Simulation summary

r²SCAN gives a neutral vacant Zr site (site 2 of 3) in AlTa₂Zr₃C₂ (P3m1) (32-atom cell, from the pure elements) a formation enthalpy of 5.5 eV.
r2SCAN-L gives a neutral O vacancy (next to 1 Ge and 2 Sn) in HfSn2GeO8 (P-4m2) (24-atom cell, from the pure elements) a formation enthalpy of 4.1 eV.
r²SCAN gives a neutral Zn vacancy (site 8 of 8) in Zn8SSe7 (R3m) (48-atom cell, from the pure elements) a formation enthalpy of 3.9 eV.
GGA-PBEsol gives a neutral Y vacancy in Y2TaNbSi2 (P-4m2) (24-atom cell, from the pure elements) a formation enthalpy of 3.6 eV.
HSE predicts that a neutral Ru-on-Te antisite defect in RuSeTe (P2₁3) (24-atom cell, from the pure elements) (remark: doubtful: it includes the strain energy of another functional's geometry) has a formation enthalpy of 3.6 eV.
rVV10 gives a neutral interstitial H atom in VZr₂S₄Te₂ (Cm) (27-atom cell, from the pure elements) a formation enthalpy of -0.1 eV.
AM05 predicts that a neutral V vacancy in HfZrV4 (F-43m) (24-atom cell, from the pure elements) (remark: doubtful: it includes the strain energy of another functional's geometry) has a formation enthalpy of 2.2 eV.
r²SCAN gives a neutral Sr vacancy in Na2SrO2 (P-3m1) (45-atom cell, from the pure elements) a formation enthalpy of 8.1 eV.
HSE predicts that a neutral Ni-on-Ge antisite defect in In₂NiGeO₆ (R3) (40-atom cell, from the pure elements) has a formation enthalpy of 3.3 eV.
MS0 gives a neutral Cu-on-Ge antisite defect in AlCuGe (F4̄3m) (24-atom cell, from the pure elements) (remark: doubtful: it includes the strain energy of another functional's geometry) a formation enthalpy of 0.2 eV.
vdW-DF-cx predicts that a neutral Fe vacancy in FeAl3Si2 (I4cm) (24-atom cell, from the pure elements) (remark: doubtful: it includes the strain energy of another functional's geometry) has a formation enthalpy of 2.9 eV.
SevenNet-0 (machine-learned potential) predicts that a neutral Pt vacancy (site 1 of 7) in Fe3Pt13 (Amm2) (32-atom cell, Fe-rich) has a formation enthalpy of 0.8 eV.
HSE predicts that a neutral native Ca interstitial in VInCaF₆ (P312) (27-atom cell, from the pure elements) (remark: doubtful: it includes the strain energy of another functional's geometry) has a formation enthalpy of -2.9 eV.
GGA-PBEsol predicts that a neutral Mo vacancy (site 2 of 2) in TiMo2Si2C5 (R3m) (40-atom cell, from the pure elements) has a formation enthalpy of 3.3 eV.
r²SCAN predicts that a neutral vacant N site in Ga₄InNAs₄ (R3m) (40-atom cell, from the pure elements) has a formation enthalpy of 1.2 eV.
r²SCAN predicts that a neutral vacant Sn site in SnCa₃ (P6₃/mmc) (24-atom cell, Sn-rich) has a formation enthalpy of 4.2 eV.
r²SCAN gives a neutral Ta-on-Ru antisite defect in IrRuTaMg (F4̄3m) (32-atom cell, from the pure elements) a formation enthalpy of 2.6 eV.
r2SCAN+SOC predicts that a neutral vacant Nb site in RuNbTa₂ (Fm3̄m) (32-atom cell, from the pure elements) has a formation enthalpy of 1.8 eV.
r²SCAN predicts that a neutral interstitial N atom in Ca₄Sr₄Ba (I4/mmm) (27-atom cell, from the pure elements) has a formation enthalpy of -2.0 eV.
LDA predicts that a neutral In-on-Ga antisite defect (site 4 of 5) in Al₂Ga₅InP₈ (Pm) (32-atom cell, from the pure elements) (remark: doubtful: it includes the strain energy of another functional's geometry) has a formation enthalpy of 0.4 eV.
GGA-PBEsol predicts that a neutral Ga-on-As antisite defect (next to 4 Al) in Al₃Ga₃PAs₅ (Pmm2) (24-atom cell, from the pure elements) has a formation enthalpy of 2.8 eV.
mBEEF predicts that a neutral Te-on-S antisite defect in ordered MgS₀.₂₅Te₀.₇₅ (Pmm2) (32-atom cell, from the pure elements) has a formation enthalpy of 1.0 eV.
GGA-PBEsol predicts that a neutral Zr-on-Ni antisite defect in Zn₃Ni₂PtZr₃ (P31m) (27-atom cell, from the pure elements) has a formation enthalpy of 2.7 eV.
HSE gives a neutral vacant Rh site (next to 2 Ir and 10 Rh) in Rh₇Ir (Fm3̄m) (32-atom cell, Rh-rich) (remark: doubtful: it includes the strain energy of another functional's geometry) a formation enthalpy of 2.2 eV.
SG4 gives a neutral Ge-on-Si antisite defect (site 2 of 4) in ordered Sn₀.₂₅Si₀.₂₅Ge₀.₅ (Cm) (32-atom cell, from the pure elements) (remark: doubtful: it includes the strain energy of another functional's geometry) a formation enthalpy of -0.1 eV.
SevenNet-l3i5 (machine-learned potential) gives a neutral Se vacancy (next to 3 Cr and 1 Ni) in InCr4NiSe8 (F-43m) (28-atom cell, from the pure elements) a formation enthalpy of 2.6 eV.
r²SCAN predicts that a neutral interstitial H atom in Al₆CuPd₅ (P2/m) (24-atom cell, from the pure elements) (remark: doubtful: it includes the strain energy of another functional's geometry) has a formation enthalpy of 1.0 eV.
GGA-PBEsol gives a neutral Cu-on-Zn antisite in AuCu2Zn (P4/mmm) (32-atom cell, from the pure elements) a formation enthalpy of 0.3 eV.
GGA-PBEsol predicts that a neutral Ir-on-Cu antisite defect in CuIr₇ (Fm3̄m) (32-atom cell, Ir-rich) has a formation enthalpy of -0.3 eV.
r2SCAN+rVV10 predicts that a neutral Hf-on-Zn antisite defect in Al₄ZnNi₂Hf (I4/mmm) (32-atom cell, from the pure elements) has a formation enthalpy of 0.4 eV.
PET-OMat-S (machine-learned potential) predicts that a neutral vacant Cr site (site 2 of 2) in CrRbI₃ (P1̄) (30-atom cell, from the pure elements) has a formation enthalpy of -0.7 eV.
PET-OMat-S (machine-learned potential) predicts that a neutral Si-on-Au antisite defect in AuMn₄SiC₂ (P6̄m2) (32-atom cell, from the pure elements) has a formation enthalpy of -0.2 eV.